compound; space group; theory; result
RbTlF2; Pmc21; DFT (r2SCAN); "electron density-of-states effective mass 0.88 m0; effective density of states in the conduction band at 300 K 2.1e+19 cm⁻³; E_CB2 − E_CB1 0.03 eV; effective mass (holes) 0.77 m0; effective hole mass for density of states calculations 1.3 m0; effective density of states at the valence band edge at 300 K 3.5e+19 cm⁻³"
rhombohedral Ag3Na2RbAs2; R-3m; r²SCAN+rVV10; "me* in the ab plane 0.15 m0; electron m* (∥ c) 2.3 m0"
orthorhombic NpLi2O3; Cmmm; r²SCAN+U; formation energy per atom -2.8 eV atom⁻¹
tetragonal CoFe4V; P4/mmm; DFT (r2SCAN); DOS at the Fermi level 0.50 per eV per atom